crystal; space group; theory; direct absorption onset at α = 1 μm⁻¹ [eV]; theoretical excess of the optical onset over the energy gap [eV]; direct absorption onset at α = 10 μm⁻¹ [eV]; 589 nm absorption coefficient due to k-conserving transitions [per μm]; theoretical maximum power conversion efficiency of a 0.5 μm thick solar cell from direct absorption [%]
Ba3SeS2; P-3m1; r2SCAN+rVV10 shifted to the HSE06 gap; 3.13; 0.19; 3.41; 0.00; 3.0
Ca4Si2O7F2; P21/c; r2SCAN shifted to the HSE06 gap; 7.01; 0.56; 7.86; 0.00; 0.0
monoclinic BaSr3Zr4O12; Pm; r2SCAN shifted to the HSE06 gap; 5.35; 0.23; 5.70; 0.00; 0.0
InAlTeO6; P-31c; r2SCAN shifted to the HSE06 gap; 4.19; 0.25; 5.77; 0.00; 0.0
monoclinic CaBO2(OH); P2_1; r2SCAN shifted to the HSE06 gap; 7.18; 0.78; 8.45; 0.00; 0.0
K3Ce2ScS6; C2/m; r2SCAN+rVV10 shifted to the HSE06 gap; 2.87; 0.07; 5.33; 0.00; 5.3
orthorhombic CaEuCl4; Cmmm; r2SCAN+rVV10 shifted to the HSE06 gap; 3.62; 0.04; 4.38; 0.00; 0.8
monoclinic Ba7B4S13; C2/c; r2SCAN+rVV10 shifted to the HSE06 gap; 3.57; 0.18; 4.12; 0.00; 1.2
monoclinic Hg11Ga4P4Cl16; C2/m; r2SCAN+rVV10 shifted to the HSE06 gap; 3.01; 0.30; 3.17; 0.00; 3.9
C6H14N8NiO2; P21/c; r2SCAN+rVV10 shifted to the HSE06 gap; 3.04; 0.16; 3.14; 0.00; 3.2
monoclinic Ba2(CN2)BrCl; Cm; r2SCAN+rVV10 shifted to the HSE06 gap; 5.34; 0.20; 5.47; 0.00; 0.0
triclinic MgSnP2O7; P-1; r2SCAN shifted to the HSE06 gap; 5.00; 0.19; 5.22; 0.00; 0.0
Fr2CaBr4; I4/mmm; r2SCAN+rVV10 shifted to the HSE06 gap; 5.43; 0.10; 6.34; 0.00; 0.0
SrCeGe2O7; C2; r2SCAN shifted to the HSE06 gap; 4.15; 0.06; 4.37; 0.00; 0.0
rhombohedral CmAlH6; R-3m; r2SCAN shifted to the HSE06 gap; 3.31; 0.29; 3.37; 0.00; 2.0
monoclinic KVO2F2; P2_1/m; r2SCAN shifted to the HSE06 gap; 3.88; 0.35; 3.88; 0.00; 0.1
triclinic C17H18ClNO; P-1; r2SCAN+rVV10 shifted to the HSE06 gap; 4.21; 0.04; 4.28; 0.00; 0.0
Bi2TiO5; Cmc21; r2SCAN shifted to the HSE06 gap; 3.99; 0.10; 4.65; 0.00; 0.1
triclinic C16H32N8O4PtS4; P-1; r2SCAN+rVV10 shifted to the HSE06 gap; 3.59; 0.00; 4.79; 0.00; 0.3
tetragonal Os(NH3)4(NO)Cl3; I4mm; r2SCAN+rVV10 shifted to the HSE06 gap; 4.37; 0.46; 4.50; 0.00; 0.0
orthorhombic LiH2At; Cmcm; r2SCAN shifted to the HSE06 gap+SOC; 4.58; 0.18; 4.71; 0.00; 0.0
Zn2SiF8; C2/m; r2SCAN shifted to the HSE06 gap; 8.05; 0.82; 8.80; 0.00; 0.0
trigonal Y3TeI7; P3m1; r2SCAN+rVV10 shifted to the HSE06 gap; 3.13; 0.14; 3.32; 0.00; 3.3
orthorhombic Rb2BaNpO5; Immm; r2SCAN shifted to the HSE06 gap; 4.93; 0.90; 5.05; 0.00; 0.0